Within DFT-PBEsol, TiHfO4 (Pc) is found to have a volume of 10.5 Å³/atom. Within DFT-PBEsol, WSn3Pb3O12 (R3) is found to have a volume of 14.0 Å³/atom. Within PET-OMat-S (machine-learned potential), ZnMg (Fd-3m) is found to have a volume of 18.0 Å³/atom. AuFeMg (Amm2) (at 5 GPa) was studied in EAM (force field) (remark: doubtful: it relaxed to a cell whose proportions differ from the given one's by over 8%), where its volume equals 15.9 Å³/atom. Within WC, LaCa7 (P-6m2) is found to have a volume of 39.0 Å³/atom. Within PBE+D3(BJ), SrK4Se2F2 (P4/mmm) (uniaxial strain ∥ [001]: -1.2%) is found to have a volume of 35.5 Å³/atom. Within EAM (force field), Fe2Co7Ni (P3m1) is found to have a volume of 11.2 Å³/atom. Within SevenNet-0 (machine-learned potential), NbTaO5 (Pmm2) ((100) biaxial strain, ε = +2%) is found to have a volume of 14.8 Å³/atom. Within MACE-MPA-0+D3(BJ) (machine-learned potential), Mg2N2O7 (C2/m) is found to have a volume of 9.5 Å³/atom. SnTaSr2O6 (P4/mmm) was studied in optB88-vdW, where its volume equals 14.2 Å³/atom. Cd2Zr2P3Cl3 (C2/m) was studied in SevenNet-0+D3(BJ) (machine-learned potential), where its volume equals 21.7 Å³/atom. AlB7N8 (Cmm2) (uniaxial strain ∥ [100]: -1.5%) was studied in GFN1-xTB (tight binding), where its volume equals 10.1 Å³/atom.